Calculated properties

When a short-circuited HfN(111)/Al0.75Y0.25N(0001)/HfN(111) capacitor with a wurtzite film and N-terminated electrodes (8 cation layers thick, ordered alloy with zigzag minority-cation chains, rocksalt HfN strained to match the film, abrupt interfaces, single domain, layers numbered from the interface the polarization points away from) is calculated with r2SCAN+rVV10 (remark: not checked against measurements; an electrode reconstructed), the out-of-plane polar off-centering of cations relative to anions in cation plane 1 is 0.41 Å, the out-of-plane polar off-centering of cations relative to anions in cation plane 2 is 0.54 Å, the out-of-plane polar off-centering of cations relative to anions in cation plane 3 is 0.56 Å, the out-of-plane polar off-centering of cations relative to anions in cation plane 4 is 0.55 Å, the out-of-plane polar off-centering of cations relative to anions in cation plane 5 is 0.55 Å and the out-of-plane polar off-centering of cations relative to anions in cation plane 6 is 0.56 Å.
When a shorted capacitor of wurtzite Al0.67Sc0.33N (0001) on Mo(110) and under Ru(0001) (8 cation planes thick, ordered alloy with zigzag chains of the rarer cation, bcc Mo and hcp Ru strained to fit the film, abrupt single-domain model, polarized away from the top interface, planes counted from the interface that the polarization points away from) is calculated with r2SCAN+rVV10 (remark: not checked against measurements), the out-of-plane polar off-centering of cations relative to anions in cation plane 1 is 0.48 Å, the out-of-plane polar off-centering of cations relative to anions in cation plane 2 is 0.49 Å, the out-of-plane polar off-centering of cations relative to anions in cation plane 3 is 0.50 Å, the out-of-plane polar off-centering of cations relative to anions in cation plane 4 is 0.50 Å, the out-of-plane polar off-centering of cations relative to anions in cation plane 5 is 0.50 Å and the out-of-plane polar off-centering of cations relative to anions in cation plane 6 is 0.50 Å.
We ran r2SCAN+rVV10 on an MFM capacitor at V = 0 (film: Pca21 Hf0.5Zr0.5O2 (111), both electrodes: Ru (0001)) (6 cation planes thick, ordered alloy, hcp Ru strained to fit the film, abrupt single-domain model, polarization counted from cubic fluorite, with Pt in place of the metal of the electrode's first plane at its top interface, polarized toward the top interface, planes counted from the interface that the polarization points away from) (remark: not checked against measurements) and found that its out-of-plane polar off-centering of cations relative to anions in cation plane 1 is 0.16 Å, its out-of-plane polar off-centering of cations relative to anions in cation plane 2 is 0.19 Å, its out-of-plane polar off-centering of cations relative to anions in cation plane 3 is 0.18 Å, its out-of-plane polar off-centering of cations relative to anions in cation plane 4 is 0.18 Å, its out-of-plane polar off-centering of cations relative to anions in cation plane 5 is 0.18 Å and its out-of-plane polar off-centering of cations relative to anions in cation plane 6 is 0.24 Å.
When a short-circuited TaN(111)/Al0.67Sc0.33N(0001)/TaN(111) capacitor with a wurtzite film and Ta-terminated electrodes (8 cation planes thick, ordered alloy with zigzag chains of the rarer cation, rock-salt TaN strained to fit the film, abrupt single-domain model, polarized from bottom to top, with one N moved from the film's outermost layer into the electrode at the bottom interface, one per 55 Å², neutral cell, planes counted from the interface that the polarization points away from) is calculated with r2SCAN+rVV10 (remark: not checked against measurements; the electrode is strained by up to 5.4%; an electrode reconstructed), the out-of-plane polar off-centering of cations relative to anions in cation plane 1 is 0.36 Å, the out-of-plane polar off-centering of cations relative to anions in cation plane 2 is 0.46 Å, the out-of-plane polar off-centering of cations relative to anions in cation plane 3 is 0.47 Å, the out-of-plane polar off-centering of cations relative to anions in cation plane 4 is 0.47 Å, the out-of-plane polar off-centering of cations relative to anions in cation plane 5 is 0.47 Å and the out-of-plane polar off-centering of cations relative to anions in cation plane 6 is 0.47 Å.